Computed values

Crystal  Space group  Case  Theory  Remark  Result
BiGd$_2$O$_2$  No. 139  dilute-limit Cr incorporation  r2SCAN  it replaces Bi  heat of solution at saturation 1.10 eV; change of volume 4.0 Å³ per solute atom; solute moment 4.4 μB
trigonal V$_6$C$_5$  -  dilute-limit Rh incorporation  r2SCAN  it replaces V  heat of solution at saturation 1.83 eV; change of volume 2.5 Å³ per solute atom
AlB2-type TiB2  P6/mmm  dilute Cu solute  r2SCAN  it replaces Ti  heat of solution at saturation 1.92 eV; change of volume 0.4 Å³ per solute atom
orthorhombic platinum silicide  No. 62  dilute-limit Mg incorporation  r2SCAN  it replaces Si  heat of solution at saturation -0.23 eV; change of volume 1.5 Å³ per solute atom
GaMg$_2$Li  No. 225  dilute-limit Cr incorporation  r2SCAN  it replaces Mg  heat of solution at saturation 0.33 eV; change of volume -8.3 Å³ per solute atom; solute moment 3.8 μB
InPtSr  No. 62  dilute-limit Cu incorporation  r2SCAN  it replaces Pt  heat of solution at saturation 0.26 eV; change of volume 0.2 Å³ per solute atom
Ga$_2$NiY  No. 63  dilute-limit Sn incorporation  r2SCAN  it replaces Ga  heat of solution at saturation 0.13 eV; change of volume 6.8 Å³ per solute atom
Al$_7$Co$_2$Mn$_2$  No. 12  dilute-limit Ag incorporation  r2SCAN  it replaces Co  heat of solution at saturation 0.05 eV; change of volume 8.4 Å³ per solute atom
In$_2$Sc$_6$O  No. 225  dilute-limit Sb incorporation  r2SCAN  it replaces In  heat of solution at saturation 0.57 eV; change of volume -1.4 Å³ per solute atom
NbN (niobium mononitride)  No. 225  dilute O dopant on a N site  r2SCAN  -  heat of solution at saturation 0.52 eV; change of volume 3.1 Å³ per solute atom
In$_2$PdSr  No. 63  dilute-limit La incorporation  r2SCAN  it replaces Sr  heat of solution at saturation 0.07 eV; change of volume -1.8 Å³ per solute atom
Y2Ir2O7  Fd-3m  dilute Co solute  r2SCAN  it replaces Ir  heat of solution at saturation 0.17 eV; change of volume -5.8 Å³ per solute atom; solute moment 0.1 μB
Mn$_3$Ba$_2$Sb$_2$O$_2$  No. 139  dilute F dopant on an O site  r2SCAN  -  heat of solution at saturation 1.02 eV; change of volume 5.6 Å³ per solute atom
G-phase Al$_{12}$Mn  -  dilute-limit Ga incorporation  r2SCAN  it replaces Al  heat of solution at saturation 0.07 eV; change of volume 0.5 Å³ per solute atom
SrRuO$_3$ (SRO)  No. 167  dilute-limit Al incorporation  r2SCAN  it replaces Ru  heat of solution at saturation 0.12 eV; change of volume -6.9 Å³ per solute atom
TaIrTe$_4$ (tantalum iridium telluride)  No. 31  dilute-limit Si incorporation  r2SCAN+rVV10  it replaces Te  heat of solution at saturation 0.83 eV; change of volume -2.2 Å³ per solute atom
Yb5Pb3  P63/mcm  dilute Sn solute  r2SCAN  it replaces Pb  heat of solution at saturation 0.04 eV; change of volume -2.6 Å³ per solute atom
CuNi$_3$  No. 221  dilute-limit Mn incorporation  r2SCAN  it replaces Cu  heat of solution at saturation -0.11 eV; change of volume 1.8 Å³ per solute atom; solute moment 3.5 μB
stannite SnHgCu$_2$Se$_4$  -  dilute N dopant on a Se site  r2SCAN  -  heat of solution at saturation 1.98 eV; change of volume -27.4 Å³ per solute atom
CsCl-type ruthenium aluminide  -  dilute-limit Ca incorporation  r2SCAN  it replaces Al  heat of solution at saturation 2.33 eV; change of volume 10.1 Å³ per solute atom; strongest binding with a neighbouring vacancy 0.63 eV
In$_8$PtCe$_2$  No. 123  dilute-limit Au incorporation  r2SCAN  it replaces Pt  heat of solution at saturation 0.11 eV; change of volume 6.6 Å³ per solute atom
CaGaN  P4/nmm  dilute Al solute  r2SCAN  it replaces Ga  heat of solution at saturation 1.50 eV; change of volume 0.6 Å³ per solute atom
Zr5Si4  P41212  dilute Nb solute  r2SCAN  it replaces Zr  heat of solution at saturation -0.13 eV; change of volume -5.8 Å³ per solute atom
Nb3Cr3N  Fd-3m  dilute Al solute  r2SCAN  it replaces Cr  heat of solution at saturation -0.05 eV; change of volume -0.2 Å³ per solute atom